First-principles data

When the P42/nmc tetragonal modification of Hf0.5Zr0.5O2 (coherent with the (011) plane of the polar phase at -3% biaxial strain, in its own most stable orientation, one SQS supercell (Hf16Zr16O64)) is calculated with r2SCAN+rVV10 (remark: the tetragonal cell is distorted, and is tetragonal only on average), the mean Born effective charge of Hf is 5.10 e, the mean Born effective charge of Zr is 5.20 e and the mean Born effective charge of O is -2.57 e.